BiAs3Se6 in P21/m, +1.5% biaxial strain in the (001) plane, other dimensions held by HSE => mean distance to the nearest neighbour 2.515 Å, shortest distance from Bi to its first shell of neighbours 2.750 Å, longest distance from Bi to its first shell of neighbours 3.887 Å
Fe1 Mn1 Ni9 Pt1 in P4mm, tetragonal, -3.6% biaxial strain in (001), no Poisson relaxation by GGA-PBEsol => mean distance to the nearest neighbour 2.409 Å, shortest distance from Ni to its first shell of neighbours 2.403 Å, longest distance from Ni to its first shell of neighbours 2.524 Å
B3 Ca5 F1 O9 in Cm, monoclinic, [100]–[010] shear strain: +6.75% by r²SCAN => mean distance to the nearest neighbour 1.688 Å, shortest distance from F to its first shell of neighbours 2.317 Å, longest distance from F to its first shell of neighbours 2.467 Å
Ag1 Au1 Ni2 Pb4 in P2/m, monoclinic, at the lattice parameters of Ni2AuAgSn4 by r²SCAN => mean distance to the nearest neighbour 2.648 Å, mean distance from the Pb site to its 6 nearest neighbours 2.731 Å
hafnium nitride (HfN) in P63/mmc, hexagonal, -2.25% axial strain along [0001] at fixed cross-section by r²SCAN => mean distance to the nearest neighbour 2.248 Å, shortest distance from Hf to its first shell of neighbours 2.248 Å, longest distance from Hf to its first shell of neighbours 2.248 Å
In3 Mn2 in P4/m, tetragonal, at the lattice parameters of Ti2In3 by r²SCAN => mean distance to the nearest neighbour 2.959 Å, mean distance from the Mn site to its 12 nearest neighbours 3.027 Å
BaMgAg2V2O8 in P-3, +1.6% uniaxial strain along [0001], other dimensions held by HSE => mean distance to the nearest neighbour 1.908 Å, shortest distance from Ag to its first shell of neighbours 2.351 Å, longest distance from Ag to its first shell of neighbours 2.470 Å
Hf1 In1 N4 Ti2 in P2/m, monoclinic, [001]–[010] shear strain: +2.25% by r²SCAN => mean distance to the nearest neighbour 2.184 Å, shortest distance from N to its first shell of neighbours 2.157 Å, longest distance from N to its first shell of neighbours 2.272 Å
Cd4 Pb1 Se5 in R3m, rhombohedral, at the lattice parameters of PbCd4S5 by r²SCAN => mean distance to the nearest neighbour 2.579 Å, mean distance from the Se site to its first shell of neighbours 2.596 Å
Cr1 Na1 Te2 in R-3m, rhombohedral, at the lattice parameters of AgCrTe2 by r²SCAN => mean distance to the nearest neighbour 2.707 Å, mean distance from the Na site to its 2 nearest neighbours 2.714 Å
PdC2O4 in P21/c, on the lattice of NiC2O4 by GGA-PBEsol => mean distance to the nearest neighbour 1.376 Å, mean distance from the Pd site to its 6 nearest neighbours 2.136 Å
Co2 Si2 Ti3 Zr1 in Pm, monoclinic, at the lattice parameters of ZrTi3Co2Ge2 by r²SCAN => mean distance to the nearest neighbour 2.490 Å, mean distance from the Si site to its 9 nearest neighbours 2.617 Å
Au1 Ru1 Sc2 in Fm-3m, cubic, at the lattice parameters of Sc2RuPd by r²SCAN => mean distance to the nearest neighbour 2.804 Å, mean distance from the Au site to its 8 nearest neighbours 2.804 Å
F6 Ni1 Pd1 in R-3, rhombohedral, collinear uudd ordering by GGA-PBEsol => mean distance to the nearest neighbour 1.933 Å
La2NiCuSi4 in Amm2, +2.4% biaxial strain in the (001) plane, other dimensions held by r²SCAN => mean distance to the nearest neighbour 2.583 Å, shortest distance from Cu to its first shell of neighbours 2.403 Å, longest distance from Cu to its first shell of neighbours 2.506 Å
B2 PdAl, at the lattice parameters of PdGa by r²SCAN => mean distance to the nearest neighbour 2.665 Å, mean distance from the Al site to its 8 nearest neighbours 2.665 Å